With r2SCAN+rVV10, we obtain for the etch step (*Si)2(*SiF)SiF + ClF(g) → (*Si)(*SiF)SiF2 + *SiCl (ClF breaking the Si-Si back bond) on F-terminated Si(100)-(2×1) (one F per dimer atom) (cell area 1.18 nm²) (remark: not checked against measurements) a reactant adsorption energy (negative if bound) of -0.32 eV and a ΔE_rxn from isolated reactants to product of -4.05 eV.
With r2SCAN+rVV10, we obtain for the etch step (*O)3Si(OSi(CH3)3) + HCl(g) → (*O)2SiCl(OSi(CH3)3) + *OH (HCl breaking the Si-O back bond) on a-SiO₂ slab with a trimethylsilyloxy surface density of 2.1/nm² and a surface OH density of 2.1/nm² (initial d(Si-O) = 1.59, 1.61, 1.65, 1.65 Å at the reacting Si, 1.65 Å bond broken, cell area 1.45 nm²) (remark: not checked against measurements; one patch of a glass that a learned potential made; one site of one small amorphous model) a reactant adsorption energy (negative if bound) of -0.37 eV and a ΔE_rxn from isolated reactants to product of -0.98 eV.